First-principles data

Compound; Space group; Method; Result
Sr2Cu4GeSb3; P-4m2; r²SCAN; "size of the Ge NMR quadrupolar coupling CQ 80.4 MHz; max. NQR freq. (Ge) 13.4 MHz"
BaAu9Sb2; R-3m; r²SCAN; "size of the Sb NMR quadrupolar coupling CQ 103 MHz; max. NQR freq. (Sb) 30.9 MHz"
CsSrNbSe4; P21/m; r2SCAN+rVV10; "size of the Sr NMR quadrupolar coupling CQ 28.1 MHz; max. NQR freq. (Sr) 4.59 MHz; electric field gradient (EFG) Vzz at niobium nuclei -3.10 ×10²¹ V/m²; EFG asymmetry (Nb) 0.65; size of the Nb NMR quadrupolar coupling CQ 24.0 MHz; max. NQR freq. (Nb) 3.86 MHz"
Cs2BaCd2O4; C2/m; r²SCAN; "size of the Ba NMR quadrupolar coupling CQ 83.5 MHz; max. NQR freq. (Ba) 42.6 MHz; electric field gradient (EFG) Vzz at cadmium nuclei -21.4 ×10²¹ V/m²; EFG asymmetry (Cd) 0.46"